- α-Al2O3 in R-3c, Hf on Al's site next to a vacancy of Al, in its lowest form at each charge: DFT-r2SCAN (remark: the supercell may bias an open shell's anisotropy; not checked against measurements) slope of the defect formation energy versus biaxial strain in the (001) plane (tensile positive) for charge state 0 -203 meV/%, strain derivative of the defect formation energy for uniaxial stress along [100] (tensile strain positive), charge state 0, minimum over defect orientations -103 meV/%, maximum ∂E_form/∂ε over orientations, uniaxial tension along [100] with lateral relaxation, charge state 0 -23 meV/%